crystal  case  functional  remark  result
m-HfO₂  fluorine interstitial, net spin 2 μB at charge +1 and 1 μB at charge 0, in a metastable form at charge 0  DD-r2SCAN  the same atoms are lower as another defect  transition level above valence band (+1/0) 1.09 eV; transition level below conduction band (+1/0) 5.50 eV
zinc blende SiC  calcium atom occupying a silicon lattice site  r2SCAN with HSE06 band edges  a charge may not be stable  transition level above valence band (-1/-2) 1.95 eV; transition level below conduction band (-1/-2) 0.28 eV